hexagonal AuScO2 (P6_3/mmc) / r²SCAN+U+rVV10 / volume 13.6 Å³ per atom